According to hybrid DFT (HSE06), MgPbSeTe in Pmn2_1 has a cell volume per atom of 31.0 Å³/atom.